Calculated properties

AgScS2 [R3m] | r2SCAN shifted to the HSE06 gap | static index of refraction (electronic only) 2.62 | high-frequency dielectric constant 6.87 | real part of the complex refractive index at 589 nm 2.86 | Δn(λ → ∞) 0.112 | optical birefringence at 589 nm 0.127 | direct absorption onset at α = 1 μm⁻¹ 3.16 eV
RbPu2F7 [Cmmm] | r2SCAN shifted to the HSE06 gap | static index of refraction (electronic only) 1.48 | high-frequency dielectric constant 2.20 | real part of the complex refractive index at 589 nm 1.50 | Δn(λ → ∞) 0.011 | optical birefringence at 589 nm 0.014 | Abbe number Vd 57
Ag2TaV2Se6 [C2/m] | r2SCAN shifted to the HSE06 gap | static index of refraction (electronic only) 3.83 | high-frequency dielectric constant 14.7 | real part of the complex refractive index at 589 nm 3.04 | Δn(λ → ∞) 0.565 | optical birefringence at 589 nm 0.549 | direct absorption onset at α = 1 μm⁻¹ 0.92 eV
NaLi2LaP2 [P-3m1] | r2SCAN shifted to the HSE06 gap | static index of refraction (electronic only) 2.97 | high-frequency dielectric constant 8.85 | real part of the complex refractive index at 589 nm 3.80 | Δn(λ → ∞) 0.004 | optical birefringence at 589 nm 0.237 | direct absorption onset at α = 1 μm⁻¹ 1.74 eV
TbNi(SO4)(OH)3 [Pnma] | r2SCAN+U shifted to the HSE06 gap | static index of refraction (electronic only) 1.70 | high-frequency dielectric constant 2.89 | real part of the complex refractive index at 589 nm 1.71 | Δn(λ → ∞) 0.020 | optical birefringence at 589 nm 0.021 | Abbe number Vd 66
CrSnVO6 [P4_2nm] | r2SCAN+U shifted to the HSE06 gap | static index of refraction (electronic only) 2.60 | high-frequency dielectric constant 6.73 | real part of the complex refractive index at 589 nm 2.96 | Δn(λ → ∞) 0.125 | optical birefringence at 589 nm 0.258 | direct absorption onset at α = 1 μm⁻¹ 1.96 eV
PbGaF5 [C2/c] | r2SCAN shifted to the HSE06 gap+SOC | static index of refraction (electronic only) 1.61 | high-frequency dielectric constant 2.60 | real part of the complex refractive index at 589 nm 1.64 | Δn(λ → ∞) 0.027 | optical birefringence at 589 nm 0.027 | Abbe number Vd 42
LiBi2IrO6 [P2_1/c] | r2SCAN shifted to the HSE06 gap | static index of refraction (electronic only) 2.99 | high-frequency dielectric constant 8.95 | real part of the complex refractive index at 589 nm 2.07 | Δn(λ → ∞) 0.403 | optical birefringence at 589 nm 0.527 | direct absorption onset at α = 1 μm⁻¹ 1.49 eV
C16H12N4O22Rb2U [P-1] | r2SCAN+U shifted to the HSE06 gap | static index of refraction (electronic only) 1.67 | high-frequency dielectric constant 2.79 | real part of the complex refractive index at 589 nm 1.70 | Δn(λ → ∞) 0.196 | optical birefringence at 589 nm 0.226 | Abbe number Vd 27
NiWO4 [P2_1/c] | r2SCAN+U shifted to the HSE06 gap | static index of refraction (electronic only) 2.45 | high-frequency dielectric constant 6.01 | real part of the complex refractive index at 589 nm 2.64 | Δn(λ → ∞) 0.214 | optical birefringence at 589 nm 0.240 | direct absorption onset at α = 1 μm⁻¹ 2.45 eV
Mn2Cl3F [C2/m] | r2SCAN+U+rVV10 shifted to the HSE06 gap | static index of refraction (electronic only) 1.71 | high-frequency dielectric constant 2.91 | real part of the complex refractive index at 589 nm 1.73 | Δn(λ → ∞) 0.030 | optical birefringence at 589 nm 0.033 | Abbe number Vd 43
Ag3At2Cl [Imm2] | r2SCAN shifted to the HSE06 gap+SOC | static index of refraction (electronic only) 2.57 | high-frequency dielectric constant 6.61 | real part of the complex refractive index at 589 nm 2.76 | Δn(λ → ∞) 0.123 | optical birefringence at 589 nm 0.259 | direct absorption onset at α = 1 μm⁻¹ 1.36 eV
Ba2Hg(BO3)2 [C2/m] | r2SCAN shifted to the HSE06 gap | static index of refraction (electronic only) 1.86 | high-frequency dielectric constant 3.46 | real part of the complex refractive index at 589 nm 1.90 | Δn(λ → ∞) 0.060 | optical birefringence at 589 nm 0.075 | Abbe number Vd 34
Li(NH3)At [P2_1] | r2SCAN shifted to the HSE06 gap+SOC | static index of refraction (electronic only) 1.81 | high-frequency dielectric constant 3.29 | real part of the complex refractive index at 589 nm 1.88 | Δn(λ → ∞) 0.054 | optical birefringence at 589 nm 0.061 | Abbe number Vd 18
LiVSeS [P-3m1] | r2SCAN shifted to the HSE06 gap | static index of refraction (electronic only) 3.28 | high-frequency dielectric constant 10.8 | real part of the complex refractive index at 589 nm 3.11 | Δn(λ → ∞) 0.924 | optical birefringence at 589 nm 0.613 | direct absorption onset at α = 1 μm⁻¹ 1.56 eV
InTiF6 [P-1] | r2SCAN+U shifted to the HSE06 gap | static index of refraction (electronic only) 1.50 | high-frequency dielectric constant 2.24 | real part of the complex refractive index at 589 nm 1.51 | Δn(λ → ∞) 0.011 | optical birefringence at 589 nm 0.012 | Abbe number Vd 48
KAg2PuCl6 [R-3] | r2SCAN+rVV10 shifted to the HSE06 gap | static index of refraction (electronic only) 1.73 | high-frequency dielectric constant 2.98 | real part of the complex refractive index at 589 nm 1.75 | Δn(λ → ∞) 0.034 | optical birefringence at 589 nm 0.038 | Abbe number Vd 43
TlHfSe2F [P21/m] | r2SCAN+rVV10 shifted to the HSE06 gap | static index of refraction (electronic only) 2.68 | high-frequency dielectric constant 7.17 | real part of the complex refractive index at 589 nm 3.07 | Δn(λ → ∞) 0.512 | optical birefringence at 589 nm 1.002 | direct absorption onset at α = 1 μm⁻¹ 1.88 eV
Mn(SO4)F [C2/c] | r2SCAN+U shifted to the HSE06 gap | static index of refraction (electronic only) 1.84 | high-frequency dielectric constant 3.39 | real part of the complex refractive index at 589 nm 1.96 | Δn(λ → ∞) 0.357 | optical birefringence at 589 nm 0.509 | direct absorption onset at α = 1 μm⁻¹ 2.68 eV
SrI2·2H2O [C2/c] | r2SCAN shifted to the HSE06 gap | static index of refraction (electronic only) 1.90 | high-frequency dielectric constant 3.62 | real part of the complex refractive index at 589 nm 1.95 | Δn(λ → ∞) 0.038 | optical birefringence at 589 nm 0.040 | Abbe number Vd 25
KPa2O5F [P4/mmm] | r2SCAN shifted to the HSE06 gap | static index of refraction (electronic only) 1.84 | high-frequency dielectric constant 3.37 | real part of the complex refractive index at 589 nm 1.87 | Δn(λ → ∞) 0.138 | optical birefringence at 589 nm 0.148 | Abbe number Vd 34
Eu3(SeO3)2Cl2 [C2] | r2SCAN shifted to the HSE06 gap | static index of refraction (electronic only) 1.93 | high-frequency dielectric constant 3.73 | real part of the complex refractive index at 589 nm 2.07 | Δn(λ → ∞) 0.110 | optical birefringence at 589 nm 0.117 | direct absorption onset at α = 1 μm⁻¹ 2.52 eV
TlMnCl4 [Cccm] | r2SCAN+U+rVV10 shifted to the HSE06 gap | static index of refraction (electronic only) 1.81 | high-frequency dielectric constant 3.26 | real part of the complex refractive index at 589 nm 1.76 | Δn(λ → ∞) 0.142 | optical birefringence at 589 nm 0.158 | direct absorption onset at α = 1 μm⁻¹ 1.77 eV
Pb3PoO4Br2 [Amm2] | r2SCAN shifted to the HSE06 gap | static index of refraction (electronic only) 2.33 | high-frequency dielectric constant 5.44 | real part of the complex refractive index at 589 nm 2.45 | Δn(λ → ∞) 0.126 | optical birefringence at 589 nm 0.142 | Abbe number Vd 15
Li5AuO4 [C2/m] | r2SCAN shifted to the HSE06 gap | static index of refraction (electronic only) 1.90 | high-frequency dielectric constant 3.62 | real part of the complex refractive index at 589 nm 1.96 | Δn(λ → ∞) 0.323 | optical birefringence at 589 nm 0.366 | Abbe number Vd 24
PrSF [P4/nmm] | r2SCAN shifted to the HSE06 gap | static index of refraction (electronic only) 2.30 | high-frequency dielectric constant 5.29 | real part of the complex refractive index at 589 nm 2.41 | Δn(λ → ∞) 0.163 | optical birefringence at 589 nm 0.216 | direct absorption onset at α = 1 μm⁻¹ 2.66 eV [lab value: refractive index = 2.1 (tetragonal, PbFCl type, least principal value, immersion)]
Ba2Si5N8 [Pmn2_1] | r2SCAN shifted to the HSE06 gap | static index of refraction (electronic only) 2.09 | high-frequency dielectric constant 4.37 | real part of the complex refractive index at 589 nm 2.14 | Δn(λ → ∞) 0.015 | optical birefringence at 589 nm 0.017 | Abbe number Vd 35
C4H10I3NOPb [P2_12_12_1] | r2SCAN+rVV10 shifted to the HSE06 gap | static index of refraction (electronic only) 2.05 | high-frequency dielectric constant 4.21 | real part of the complex refractive index at 589 nm 2.15 | Δn(λ → ∞) 0.106 | optical birefringence at 589 nm 0.132 | Abbe number Vd 15
K2Sc2TiS6 [C2/m] | r2SCAN shifted to the HSE06 gap | static index of refraction (electronic only) 2.44 | high-frequency dielectric constant 5.94 | real part of the complex refractive index at 589 nm 2.80 | Δn(λ → ∞) 0.307 | optical birefringence at 589 nm 0.603 | direct absorption onset at α = 1 μm⁻¹ 2.32 eV
K5AlGe8 [R-3m] | r2SCAN shifted to the HSE06 gap | static index of refraction (electronic only) 3.23 | high-frequency dielectric constant 10.4 | real part of the complex refractive index at 589 nm 4.14 | Δn(λ → ∞) 0.110 | optical birefringence at 589 nm 1.053 | direct absorption onset at α = 1 μm⁻¹ 1.73 eV
Sr3BiI3 [Pm-3m] | r2SCAN shifted to the HSE06 gap+SOC | static index of refraction (electronic only) 2.32 | high-frequency dielectric constant 5.37 | real part of the complex refractive index at 589 nm 2.58 | direct absorption onset at α = 1 μm⁻¹ 1.39 eV | calculated absorption onset energy minus bandgap 0.02 eV | direct absorption onset at α = 10 μm⁻¹ 2.16 eV
Cs3CeY2Te6 [C2/m] | r2SCAN+rVV10 shifted to the HSE06 gap | static index of refraction (electronic only) 2.25 | high-frequency dielectric constant 5.05 | real part of the complex refractive index at 589 nm 2.36 | Δn(λ → ∞) 0.079 | optical birefringence at 589 nm 0.107 | direct absorption onset at α = 1 μm⁻¹ 3.59 eV